Simulation summary

We ran PET-OMat-S (machine-learned potential) on Fe<sub>2</sub>Ru<sub>9</sub>Zn (P4/mmm) and found that its cell volume per atom is 13.4 Å3/atom.
When Hf3ZrCN2 (R3m) (+3% uniaxial strain along [11-20]) is calculated with PET-OMAD-S (machine-learned potential), the cell volume per atom is 13.7 Å3/atom.
In the lab, HfC (Fm-3m) shows a = 4.641 Å and a density of 12.6 g/cm³ (298 K). When NaCl-type hafnium carbide is calculated with PBEsol, the lattice parameter a is 4.609 Å, the mass density is 12.92 g cm⁻³ and the mean NN distance is 2.305 Å.
We ran r²SCAN on Mg<sub>2</sub>PbZn<sub>2</sub>Te<sub>5</sub> (I-4m2) and found that its conduction-band effective mass is 0.41 mₑ.